DFT results

[r2SCAN] ScMnSi (Pnma) (remark: doubtful: it includes the strain energy of another functional's geometry): ΔHf = -0.63 eV atom⁻¹
[r2SCAN] SnIn2Se2Te2 (I-4m2): ΔHf = -0.34 eV atom⁻¹
[LDA] Sr2PbH8 (C2/m) (remark: doubtful: it includes the strain energy of another functional's geometry): ΔHf = -0.09 eV atom⁻¹
[r2SCAN] Sr3CaO (Pm-3m): ΔHf = -1.01 eV atom⁻¹